Computed values

Ga5AlSn (P4/mmm), In substituting for Sn, 1 in 4 by DFT-LDA (remark: doubtful: it includes the strain energy of another functional's geometry) → substitution energy -0.10 eV
LaScPd6 (P4/mmm, No. 123), In_Pd center (next to 8 Pd and 4 Sc), 1 in 24 by optB88-vdW (remark: doubtful: it includes the strain energy of another functional's geometry) → substitution energy -0.68 eV
Ca4Cu (Cc), Ag substituting for Cu, 1 in 6 by r2SCAN meta-GGA → substitution energy -0.61 eV
NaInSi2O6 clinopyroxene, Al_Si center, 1 in 8 by HSE06 hybrid DFT → substitution energy 2.60 eV
LiCaSb (Pnma), Ni substituting for Li, 1 in 8 by SevenNet-l3i5 (machine-learned potential) → substitution energy 1.01 eV
AgGaTe2 (I-42d, No. 122), Be_Ga center, 1 in 8 by r2SCAN meta-GGA → substitution energy 0.66 eV
Ni5Si2 (P2/m, No. 10), Au_Ni center (11-fold site), 1 in 20 by r2SCAN meta-GGA → substitution energy 1.20 eV
MgB7 (C2/m, No. 12), Be_Mg center (2-fold site), 1 in 8 by DFT (PBEsol) → substitution energy 1.45 eV
VSnS2Se2 (P-3m1), Ga substituting for V, 1 in 4 by MS0 (remark: doubtful: it includes the strain energy of another functional's geometry) → substitution energy 1.70 eV
Cs4KCuO2Se (P4/mmm, No. 123), Br_Se center, 1 in 4 by DFT-LDA (remark: doubtful: it includes the strain energy of another functional's geometry) → substitution energy -0.44 eV
LaRu2In2B (P4/mmm, No. 123), P_B center, 1 in 4 by DFT (PBEsol) → substitution energy -0.85 eV
PbZr3O7 (P21/m, No. 11), F_O center (site 6 of 7), 1 in 28 by SevenNet-l3i5 (machine-learned potential) → substitution energy 0.25 eV
Ag2La4HgSn (Pmmm, No. 47), Sb_Sn center, 1 in 4 by DFT (PBEsol) → substitution energy -0.55 eV
WTiSiC3 (P3m1, No. 156), N_C center (next to 1 Ti and 3 W), 1 in 12 by r2SCAN meta-GGA → substitution energy -1.64 eV
Ni4AgCu4Sn3 (Cm, No. 8), Ga_Sn center (next to 2 Ag, 6 Cu and 4 Ni), 1 in 9 by r²SCAN+SOC (remark: doubtful: it includes the strain energy of another functional's geometry) → substitution energy -0.53 eV
K2Na2SSe (P4mm, No. 99), As_S center, 1 in 4 by DFT (PBEsol) → substitution energy 3.02 eV